Relaxed structures from a DFT study of these cases:
- tricarbonyl(trimethylenemethane)ruthenium adsorbed on a full inhibitor layer of (dimethylamino)dimethyl(octyl)silane (bound by SiMe2(nOct)(NMe2) → SiC12H28N* + ½ H2; 1.9 per nm²) on bare Ru(0001)
- the reaction Ru(tmm)(CO)3 → Ru(tmm)(CO)2* + CO* (Ru(tmm)(CO)3 = tricarbonyl(trimethylenemethane)ruthenium) at a full inhibitor layer of (dimethylamino)dimethyl(octyl)silane (bound by SiMe2(nOct)(NMe2) → SiC12H28N* + ½ H2; 1.9 per nm²) on bare Ru(0001)
- the reaction Ru(tmm)(CO)3 → Ru(tmm)(CO)3* (between the inhibitors; Ru(tmm)(CO)3 = tricarbonyl(trimethylenemethane)ruthenium) at a full inhibitor layer of (dimethylamino)dimethyl(octyl)silane (bound by SiMe2(nOct)(NMe2) → SiC12H28N* + ½ H2; 1.9 per nm²) on bare Ru(0001)
- the reaction Ru(tmm)(CO)3 → C7H5O3Ru* + H* (by C-H scission; Ru(tmm)(CO)3 = tricarbonyl(trimethylenemethane)ruthenium) at a full inhibitor layer of (dimethylamino)dimethyl(octyl)silane (bound by SiMe2(nOct)(NMe2) → SiC12H28N* + ½ H2; 1.9 per nm²) on bare Ru(0001)
- tricarbonyl(trimethylenemethane)ruthenium adsorbed on a full inhibitor layer of (dimethylamino)dimethyl(octyl)silane (bound by SiMe2(nOct)(NMe2) → SiC12H28N* + ½ H2; 1.9 per nm²), less one molecule per cell, on bare Ru(0001)
- the reaction Ru(tmm)(CO)3 → C7H5O3Ru* + H* (by C-H scission; Ru(tmm)(CO)3 = tricarbonyl(trimethylenemethane)ruthenium) at a full inhibitor layer of (dimethylamino)dimethyl(octyl)silane (bound by SiMe2(nOct)(NMe2) → SiC12H28N* + ½ H2; 1.9 per nm²), less one molecule per cell, on bare Ru(0001)
- the reaction Ru(tmm)(CO)3 → Ru(tmm)(CO)2* + CO* (Ru(tmm)(CO)3 = tricarbonyl(trimethylenemethane)ruthenium) at a full inhibitor layer of (dimethylamino)dimethyl(octyl)silane (bound by SiMe2(nOct)(NMe2) → SiC12H28N* + ½ H2; 1.9 per nm²), less one molecule per cell, on bare Ru(0001)
- the reaction Ru(tmm)(CO)3 → Ru(tmm)(CO)3* (between the inhibitors; Ru(tmm)(CO)3 = tricarbonyl(trimethylenemethane)ruthenium) at a full inhibitor layer of (dimethylamino)dimethyl(octyl)silane (bound by SiMe2(nOct)(NMe2) → SiC12H28N* + ½ H2; 1.9 per nm²), less one molecule per cell, on bare Ru(0001)

They can include metastable forms and reference structures, such as a clean host or a free molecule. Learned potentials proposed many of the starting structures, and made any amorphous part.

A slab (C43H90N3O3Ru101Si3), relaxed in r2SCAN+rVV10 with the first 50 atoms held:
243
Lattice="13.485 0 0 -6.7425 11.6784 0 0 0 30" pbc="T T F"
Ru 0 1.557 6
Ru 2.697 1.557 6
Ru 5.394 1.557 6
Ru 8.091 1.557 6
Ru 10.788 1.557 6
Ru -1.349 3.893 6
Ru 1.348 3.893 6
Ru 4.045 3.893 6
Ru 6.742 3.893 6
Ru 9.439 3.893 6
Ru -2.697 6.229 6
Ru 0 6.229 6
Ru 2.697 6.229 6
Ru 5.394 6.229 6
Ru 8.091 6.229 6
Ru -4.046 8.564 6
Ru -1.349 8.564 6
Ru 1.348 8.564 6
Ru 4.045 8.564 6
Ru 6.742 8.564 6
Ru -5.394 10.9 6
Ru -2.697 10.9 6
Ru 0 10.9 6
Ru 2.697 10.9 6
Ru 5.394 10.9 6
Ru 1.348 0.779 8.126
Ru 4.045 0.779 8.126
Ru 6.742 0.779 8.126
Ru 9.439 0.779 8.126
Ru 12.136 0.779 8.126
Ru 0 3.114 8.126
Ru 2.697 3.114 8.126
Ru 5.394 3.114 8.126
Ru 8.091 3.114 8.126
Ru 10.788 3.114 8.126
Ru -1.349 5.45 8.126
Ru 1.348 5.45 8.126
Ru 4.045 5.45 8.126
Ru 6.742 5.45 8.126
Ru 9.439 5.45 8.126
Ru -2.697 7.786 8.126
Ru 0 7.786 8.126
Ru 2.697 7.786 8.126
Ru 5.394 7.786 8.126
Ru 8.091 7.786 8.126
Ru -4.046 10.121 8.126
Ru -1.349 10.121 8.126
Ru 1.348 10.121 8.126
Ru 4.045 10.121 8.126
Ru 6.742 10.121 8.126
Ru 8.083 1.548 10.23
Ru 2.693 1.561 10.228
Ru 10.792 1.563 10.237
Ru 1.341 3.892 10.231
Ru 4.022 3.9 10.246
Ru 6.759 3.911 10.237
Ru 9.431 3.874 10.237
Ru -0.005 6.204 10.239
Ru 2.701 6.229 10.24
Ru 8.109 6.235 10.23
Ru 1.363 8.562 10.239
Ru 4.068 8.572 10.241
Ru -5.377 10.903 10.246
Ru 2.696 10.886 10.238
Ru 5.379 10.902 10.215
Ru 5.379 1.545 10.251
Ru -0.014 1.559 10.256
Ru -1.357 3.901 10.275
Ru -2.695 6.225 10.267
Ru 5.402 6.24 10.274
Ru 6.752 8.546 10.26
Ru -4.045 8.558 10.257
Ru -1.357 8.573 10.263
Ru -2.693 10.897 10.252
Ru -0.008 10.894 10.255
Ru 1.376 0.775 12.267
Ru 4.066 0.777 12.327
Ru 6.707 0.801 12.298
Ru 12.117 0.756 12.283
Ru 2.697 3.136 12.269
Ru 5.344 3.126 12.281
Ru 8.092 3.092 12.303
Ru 10.759 3.116 12.317
Ru -1.376 5.427 12.308
Ru 4.037 5.443 12.285
Ru -2.708 7.794 12.287
Ru 0.027 7.762 12.268
Ru 2.643 7.759 12.312
Ru 8.102 7.803 12.295
Ru -4.053 10.12 12.283
Ru 1.365 10.13 12.278
Ru 4.08 10.12 12.34
Ru 6.757 10.124 12.274
Ru 9.429 0.769 12.442
Ru 0.004 3.082 12.365
Ru 6.753 5.466 12.37
Ru 5.398 7.782 12.402
Ru -1.345 10.098 12.371
Ru 1.357 5.431 12.511
Ru 9.488 5.492 12.505
C 1.458 7.011 13.817
C 6.516 4.172 13.893
H 0.391 7.46 14.038
C 5.431 10.672 14.015
H 6.553 10.403 14.139
C 9.697 0.753 14.254
C 4.919 1.019 14.256
H 6.052 1.045 14.313
H 12.149 0.038 14.383
H 0.99 0.944 14.424
O 5.422 3.846 14.406
C 9.424 5.909 14.47
H 2.232 2.233 14.597
N 0.22 2.915 14.553
Ru 8.416 4.152 14.601
H 0.706 9.338 14.604
H -4.498 10.455 14.614
H 4.636 1.986 14.673
Si 0.791 4.661 14.687
H -1.343 7.846 14.686
H -2.917 8.628 14.71
N -1.294 9.956 14.671
H -1.579 5.564 14.831
H 1.82 7.037 14.848
N 5.482 7.935 14.754
H 7.506 8.604 14.778
H 2.515 8.928 14.758
C 1.225 1.924 14.9
H 11.64 3.183 14.88
H 7.268 6.845 14.852
H 3.708 6.823 15.007
H 0.495 11.036 15.034
H 5.19 5.879 15.1
C -1.899 8.688 15.089
H 12.237 1.554 15.208
C 6.885 7.804 15.193
C 0.086 10.032 15.167
C -1.01 2.613 15.288
O -3.748 6.701 15.303
Si 4.812 9.51 15.337
O 9.963 0.686 15.394
C 4.731 6.824 15.37
Si -2.236 11.309 15.37
C -0.705 5.484 15.487
C -3.992 10.743 15.547
C 3.011 9.309 15.644
H 3.091 4.624 15.776
H -0.445 6.492 15.808
H 6.524 2.552 15.936
H 2.584 10.272 15.908
H 8.118 1.627 15.965
H 1.237 1.736 15.982
C 7.602 2.573 15.993
H -4.572 11.546 15.992
C 2.057 4.615 16.138
H -1.937 8.583 16.184
H 0.147 9.762 16.231
H -4.042 9.894 16.233
H 6.962 7.831 16.288
H -0.895 2.844 16.352
H 10.18 2.813 16.386
C 9.638 3.747 16.431
H -1.03 4.948 16.382
H 6.465 4.922 16.526
C 7.548 4.919 16.517
H 4.728 6.906 16.469
H 2.855 8.625 16.481
H 1.931 3.638 16.625
C 8.228 3.68 16.631
H -6.361 11.109 16.638
H 10.177 4.629 16.759
H 8.049 5.821 16.845
H 2.055 6.679 16.813
H 3.429 1.479 16.99
C 5.053 0.012 17.137
H 6.076 0.404 17.13
C 5.377 9.943 17.089
C 1.85 5.683 17.22
C 6.758 10.473 17.449
H 4.62 10.696 17.355
H 0.8 5.702 17.528
H 7.466 9.645 17.524
H 5.463 2.7 17.636
H 5.131 9.081 17.725
C 4.097 1.065 17.757
H 0.209 1.518 17.795
H -1.659 10.783 17.75
H 12.038 0.982 17.955
H 2.001 10.443 18.072
H 3.761 5.523 18.211
C 4.81 2.253 18.393
H 1.932 8.189 18.45
H 3.436 0.583 18.486
C -0.489 1.031 18.488
C 2.696 5.464 18.47
H 4.07 3.02 18.633
H -0.33 3.748 18.594
H 11.473 3.261 18.694
C 6.771 11.3 18.742
H 2.526 4.441 18.825
H 6.424 6.98 18.803
H 8.75 0.302 18.925
H 5.724 4.622 18.924
H 3.63 8.021 18.863
C 1.83 10.909 19.043
H 7.489 2.901 19.136
H -5.694 11.359 19.139
H -1.054 6.113 19.221
C -1.086 3.335 19.279
C 2.612 7.9 19.257
H 0.773 10.773 19.292
H 8.117 5.253 19.417
H -2.726 5.584 19.385
H 6.122 0.964 19.522
H 6.167 10.797 19.507
C 5.636 1.938 19.638
C 2.389 6.435 19.609
C -0.654 1.934 19.701
C 6.78 6.888 19.835
H 3.773 10.397 19.817
C 6.714 2.992 19.908
C 6.198 4.427 19.891
C -1.776 5.678 19.918
H 1.348 6.296 19.931
H 7.561 7.637 19.985
C 7.286 5.474 20.097
C 2.724 10.309 20.123
H 0.289 1.989 20.26
H 12.088 1.508 20.386
C -1.301 4.319 20.42
C 2.417 8.844 20.438
H 4.969 1.85 20.503
H 3.012 6.176 20.473
H 5.943 7.139 20.493
H 5.41 4.555 20.646
H -1.92 6.387 20.736
H 1.384 8.76 20.797
H 7.205 2.786 20.865
H -0.368 4.434 20.984
H 2.623 10.895 21.042
H -2.035 3.907 21.12
H 7.69 5.4 21.113
H 3.056 8.514 21.265

A slab (C36H84N3Ru100Si3), relaxed in r2SCAN+rVV10 with the first 50 atoms held:
226
Lattice="13.485 0 0 -6.7425 11.6784 0 0 0 30" pbc="T T F"
Ru 0 1.557 6
Ru 2.697 1.557 6
Ru 5.394 1.557 6
Ru 8.091 1.557 6
Ru 10.788 1.557 6
Ru -1.349 3.893 6
Ru 1.348 3.893 6
Ru 4.045 3.893 6
Ru 6.742 3.893 6
Ru 9.439 3.893 6
Ru -2.697 6.229 6
Ru 0 6.229 6
Ru 2.697 6.229 6
Ru 5.394 6.229 6
Ru 8.091 6.229 6
Ru -4.046 8.564 6
Ru -1.349 8.564 6
Ru 1.348 8.564 6
Ru 4.045 8.564 6
Ru 6.742 8.564 6
Ru -5.394 10.9 6
Ru -2.697 10.9 6
Ru 0 10.9 6
Ru 2.697 10.9 6
Ru 5.394 10.9 6
Ru 1.348 0.779 8.126
Ru 4.045 0.779 8.126
Ru 6.742 0.779 8.126
Ru 9.439 0.779 8.126
Ru 12.136 0.779 8.126
Ru 0 3.114 8.126
Ru 2.697 3.114 8.126
Ru 5.394 3.114 8.126
Ru 8.091 3.114 8.126
Ru 10.788 3.114 8.126
Ru -1.349 5.45 8.126
Ru 1.348 5.45 8.126
Ru 4.045 5.45 8.126
Ru 6.742 5.45 8.126
Ru 9.439 5.45 8.126
Ru -2.697 7.786 8.126
Ru 0 7.786 8.126
Ru 2.697 7.786 8.126
Ru 5.394 7.786 8.126
Ru 8.091 7.786 8.126
Ru -4.046 10.121 8.126
Ru -1.349 10.121 8.126
Ru 1.348 10.121 8.126
Ru 4.045 10.121 8.126
Ru 6.742 10.121 8.126
Ru 5.386 1.552 10.207
Ru 8.097 1.558 10.24
Ru 10.787 1.553 10.245
Ru 1.341 3.89 10.236
Ru -0.003 6.211 10.239
Ru 2.7 6.225 10.234
Ru 1.362 8.565 10.234
Ru 4.063 8.565 10.234
Ru -5.378 10.899 10.248
Ru 2.701 10.89 10.242
Ru 5.384 10.894 10.223
Ru -0.016 1.56 10.259
Ru 2.703 1.561 10.251
Ru -1.34 3.906 10.252
Ru 4.032 3.897 10.27
Ru 6.739 3.89 10.256
Ru 9.435 3.892 10.254
Ru -2.697 6.234 10.26
Ru 5.394 6.236 10.257
Ru 8.087 6.225 10.251
Ru -4.046 8.56 10.258
Ru -1.363 8.576 10.263
Ru 6.743 8.553 10.258
Ru -2.691 10.897 10.265
Ru -0.008 10.892 10.265
Ru 12.097 0.741 12.291
Ru 1.389 0.769 12.276
Ru 6.766 0.789 12.296
Ru 9.421 0.786 12.286
Ru 2.694 3.138 12.295
Ru 5.364 3.119 12.328
Ru 8.133 3.132 12.299
Ru 10.754 3.118 12.284
Ru 4.079 5.416 12.301
Ru 6.748 5.414 12.29
Ru 9.433 5.442 12.306
Ru -1.404 5.452 12.307
Ru -2.723 7.774 12.301
Ru 0.011 7.773 12.289
Ru 2.635 7.753 12.315
Ru 8.123 7.772 12.295
Ru -4.052 10.129 12.293
Ru 6.765 10.128 12.291
Ru 1.395 10.156 12.286
Ru 4.042 0.778 12.353
Ru -0.024 3.08 12.371
Ru 5.399 7.748 12.391
Ru -1.359 10.121 12.399
Ru 4.065 10.113 12.354
Ru 1.327 5.432 12.518
C 1.444 7.027 13.812
C 5.348 1.42 13.945
H 0.348 7.456 14.03
C 5.394 10.592 14.035
H 6.511 1.226 14.078
H 6.546 10.404 14.135
H 5.265 2.477 14.333
H 5.296 11.613 14.46
H 0.531 0.955 14.611
N -0.082 2.974 14.572
H 1.843 2.141 14.731
Si 0.621 4.684 14.669
N 5.526 7.75 14.71
H 11.36 3.498 14.777
H 7.309 6.612 14.751
H 7.563 8.371 14.763
H 2.483 9.019 14.848
N -1.324 10.272 14.79
H 11.699 1.775 14.933
H -1.69 5.759 14.906
H 1.787 7.056 14.851
H -1.904 8.25 14.931
H 0.338 8.999 14.948
H 0.744 10.714 14.853
C 0.817 1.928 15.041
H 5.189 5.682 14.952
H 3.723 6.676 14.955
H -3.244 9.395 15.026
C 6.928 7.562 15.145
C -1.407 2.772 15.17
Si 4.935 0.257 15.34
C 4.756 6.631 15.29
C -2.211 9.221 15.331
Si 4.888 9.341 15.312
C 0.04 9.989 15.273
H -4.267 11.543 15.284
H 6.743 3.292 15.524
C -0.794 5.621 15.526
H 2.955 4.562 15.605
C 3.082 9.318 15.703
H 8.967 4.648 15.801
H -0.459 6.614 15.834
C 3.214 0.17 16.025
H 2.815 10.35 15.954
H 0.789 1.834 16.135
C 1.957 4.551 16.058
H 7.001 7.538 16.24
H -6.367 11.123 16.247
H -1.362 2.877 16.262
H 2.928 1.139 16.436
H -1.103 5.091 16.433
H 4.789 6.657 16.39
H -2.154 9.177 16.43
H 0.101 10.024 16.369
H 1.86 3.559 16.512
H 9.375 7.116 16.504
H 7.071 0.674 16.591
H 8.625 2.243 16.591
C 6.743 3.297 16.621
H 2.857 8.69 16.568
C 6.006 0.809 16.799
H 2.072 6.579 16.834
H -3.54 11.13 16.849
H 4.732 2.594 16.874
H 6.393 4.295 16.909
C 9.063 4.334 16.851
H 7.817 9.684 16.939
H 10.114 4.058 16.989
C 5.654 9.73 16.997
C 8.182 3.107 17.098
C 7.015 10.416 17.076
C 5.74 2.285 17.184
C 1.886 5.565 17.205
H 4.896 10.39 17.44
H -0.646 1.131 17.538
H -2.838 6.487 17.524
C 9.583 6.748 17.516
H 0.874 5.583 17.626
H 5.639 8.833 17.63
H 5.788 0.155 17.653
H 7.688 5.767 17.714
C 8.75 5.5 17.781
H 3.892 5.28 17.955
H 8.186 2.872 18.171
H 5.746 2.384 18.275
C 2.863 5.247 18.336
H -3.622 8.758 18.33
H -0.769 3.454 18.377
H 2.377 10.284 18.36
C -6.253 11.195 18.375
H -5.232 11.594 18.379
C 12.996 0.681 18.526
C -4.173 7.839 18.544
H 2.287 8.017 18.55
H 8.248 8.093 18.577
H 2.697 4.21 18.654
H 12.011 0.321 18.842
H 8.909 5.176 18.818
H 4.004 7.723 18.767
H -1.019 5.829 19.201
H 7.16 10.521 19.238
H 9.429 0.084 19.262
H 1.01 2.035 19.271
C 3.026 7.635 19.26
C -0.887 3.031 19.385
C 2.411 10.71 19.364
C -0.034 1.772 19.487
H 11.535 2.771 19.48
C 2.737 6.167 19.55
H -3.887 7.506 19.545
H 4.394 10.002 19.825
H 1.397 10.672 19.772
H 1.725 6.085 19.963
H -2.351 5.254 20.198
C -1.269 5.407 20.178
H 3.418 5.818 20.335
C 3.39 9.964 20.265
C -0.53 4.097 20.411
H 0.551 4.271 20.381
H -0.045 1.395 20.517
C 3.017 8.503 20.514
H -1.025 6.154 20.935
H 2.023 8.455 20.975
H 3.714 8.076 21.244
H 3.459 10.482 21.227
H -0.749 3.719 21.416

A slab (C36H84N3Ru100Si3), relaxed in r2SCAN+rVV10 with the first 50 atoms held:
226
Lattice="13.485 0 0 -6.7425 11.6784 0 0 0 30" pbc="T T F"
Ru 0 1.557 6
Ru 2.697 1.557 6
Ru 5.394 1.557 6
Ru 8.091 1.557 6
Ru 10.788 1.557 6
Ru -1.349 3.893 6
Ru 1.348 3.893 6
Ru 4.045 3.893 6
Ru 6.742 3.893 6
Ru 9.439 3.893 6
Ru -2.697 6.229 6
Ru 0 6.229 6
Ru 2.697 6.229 6
Ru 5.394 6.229 6
Ru 8.091 6.229 6
Ru -4.046 8.564 6
Ru -1.349 8.564 6
Ru 1.348 8.564 6
Ru 4.045 8.564 6
Ru 6.742 8.564 6
Ru -5.394 10.9 6
Ru -2.697 10.9 6
Ru 0 10.9 6
Ru 2.697 10.9 6
Ru 5.394 10.9 6
Ru 1.348 0.779 8.126
Ru 4.045 0.779 8.126
Ru 6.742 0.779 8.126
Ru 9.439 0.779 8.126
Ru 12.136 0.779 8.126
Ru 0 3.114 8.126
Ru 2.697 3.114 8.126
Ru 5.394 3.114 8.126
Ru 8.091 3.114 8.126
Ru 10.788 3.114 8.126
Ru -1.349 5.45 8.126
Ru 1.348 5.45 8.126
Ru 4.045 5.45 8.126
Ru 6.742 5.45 8.126
Ru 9.439 5.45 8.126
Ru -2.697 7.786 8.126
Ru 0 7.786 8.126
Ru 2.697 7.786 8.126
Ru 5.394 7.786 8.126
Ru 8.091 7.786 8.126
Ru -4.046 10.121 8.126
Ru -1.349 10.121 8.126
Ru 1.348 10.121 8.126
Ru 4.045 10.121 8.126
Ru 6.742 10.121 8.126
Ru 2.7 1.562 10.248
Ru 5.386 1.553 10.208
Ru 8.095 1.556 10.239
Ru 10.788 1.554 10.248
Ru 1.341 3.892 10.24
Ru 9.437 3.892 10.249
Ru 2.7 6.225 10.234
Ru 8.088 6.222 10.249
Ru 1.363 8.564 10.237
Ru 4.064 8.565 10.234
Ru -5.378 10.9 10.242
Ru 2.704 10.888 10.242
Ru 5.384 10.894 10.221
Ru -0.014 1.557 10.257
Ru -1.339 3.904 10.262
Ru 4.032 3.897 10.272
Ru 6.737 3.888 10.257
Ru -2.697 6.233 10.262
Ru -0.001 6.211 10.252
Ru 5.392 6.236 10.255
Ru -4.043 8.561 10.258
Ru -1.361 8.575 10.259
Ru 6.742 8.552 10.253
Ru -2.691 10.898 10.263
Ru -0.007 10.895 10.262
Ru 12.1 0.738 12.29
Ru 1.394 0.771 12.274
Ru 6.763 0.79 12.296
Ru 9.422 0.786 12.284
Ru 2.687 3.14 12.3
Ru 5.363 3.116 12.334
Ru 8.131 3.129 12.298
Ru 10.744 3.106 12.281
Ru 4.076 5.413 12.303
Ru 6.746 5.408 12.285
Ru 9.413 5.44 12.294
Ru -1.401 5.454 12.349
Ru -2.734 7.793 12.294
Ru 0.016 7.795 12.286
Ru 2.641 7.763 12.322
Ru 8.126 7.775 12.289
Ru -4.05 10.126 12.29
Ru 6.771 10.125 12.285
Ru 1.399 10.155 12.285
Ru 4.034 0.78 12.352
Ru -0.023 3.059 12.373
Ru 5.396 7.744 12.384
Ru -1.353 10.124 12.396
Ru 4.065 10.106 12.363
Ru 1.337 5.446 12.517
C 1.438 7.057 13.815
C 5.327 1.413 13.953
H 0.362 7.535 14.038
C 5.423 10.583 14.015
H 6.468 1.159 14.104
H 6.597 10.449 14.092
H -2.028 5.801 14.338
H 5.288 2.464 14.357
H 5.308 11.603 14.438
N -0.154 2.966 14.578
Si 0.39 4.723 14.573
H 7.213 6.377 14.63
H 0.64 1.016 14.719
H 11.234 3.281 14.712
N 5.565 7.698 14.707
H 7.661 8.098 14.689
H 1.833 2.32 14.839
N -1.275 10.288 14.784
H 5.031 5.665 14.906
H 1.786 7.07 14.851
H -1.692 8.238 14.918
H 0.515 9.186 14.919
H 0.749 10.934 14.878
H 11.758 1.63 15.029
H 3.677 6.8 15.014
H -3.113 9.261 15.039
C 0.819 2.025 15.12
C -1.214 5.612 15.081
C 6.954 7.348 15.071
H 2.642 9.048 15.116
H -4.37 11.271 15.13
C -1.462 2.678 15.175
Si 4.806 0.214 15.296
C 4.714 6.642 15.293
C -2.068 9.172 15.335
Si 5.068 9.334 15.34
C 0.113 10.134 15.269
H -0.943 6.592 15.465
H -1.713 5.068 15.885
H 2.504 5.092 15.86
C 3.311 9.337 15.926
C -3.684 11.647 15.891
H 0.748 1.971 16.215
C 1.473 4.875 16.162
H 7.08 7.269 16.16
H 3.053 10.36 16.218
H 2.676 0.91 16.283
H -1.448 2.884 16.256
H 4.805 6.626 16.391
H -1.994 9.128 16.433
H 0.159 10.144 16.367
H 6.762 1.085 16.525
H 4.62 2.723 16.478
H 7.229 9.68 16.482
H 1.52 3.901 16.662
H 0.873 6.89 16.735
H -3.655 10.942 16.728
C 5.726 0.867 16.814
H 3.154 8.683 16.787
C 6.186 9.663 16.825
H 12.69 0.139 16.959
C 1.005 5.906 17.199
C 5.054 2.156 17.316
H 6.802 3.402 17.399
H 6.118 8.807 17.512
H 5.783 0.137 17.628
H 0.016 5.624 17.581
C 5.919 10.944 17.622
H 4.725 4.793 17.723
H 4.205 1.898 17.961
H 2.928 6.417 17.994
C 5.986 3.1 18.068
H 4.91 10.92 18.054
H 1.944 10.992 18.251
H -5.544 11.207 18.294
H -0.61 2.191 18.407
C 1.971 6.037 18.371
H 0.522 8.521 18.385
H 1.123 1.949 18.526
C 5.249 4.332 18.569
H 6.907 5.711 18.558
H 2.237 8.755 18.662
C 6.946 11.1 18.743
H 2.186 5.038 18.767
H 6.452 2.569 18.908
H 4.846 7.061 18.852
H 8.286 0.814 19.076
C 0.194 1.96 19.113
C 1.314 8.403 19.135
C 6.122 5.377 19.249
C 1.784 11.439 19.234
H 4.461 4.02 19.265
H 6.968 10.163 19.307
H -0.248 10.749 19.411
C 1.482 6.935 19.504
C -0.032 0.574 19.712
H 0.194 4.042 19.686
C 5.309 6.575 19.721
H 2.731 11.388 19.78
H 0.531 6.548 19.892
H 6.933 7.973 19.888
H 4.757 9.264 20.042
C 0.676 10.725 20
H 12.435 0.515 20.116
H 6.641 4.925 20.103
C 0.294 3.062 20.166
H 2.435 3.171 20.241
H 4.475 6.22 20.339
H 2.195 6.875 20.335
C 1.003 9.275 20.345
C 6.095 7.619 20.499
H 0.64 0.441 20.566
H -0.549 2.977 20.864
C 1.605 3.033 20.946
H 0.162 8.838 20.895
C 5.217 8.792 20.916
H 0.461 11.272 20.924
H 1.862 9.249 21.028
H 1.753 2.046 21.394
H 6.54 7.154 21.386
H 5.78 9.56 21.449
H 1.538 5.093 21.618
H 4.408 8.455 21.57
C 1.674 4.094 22.035
H 2.633 4.076 22.556
H 0.888 3.94 22.779
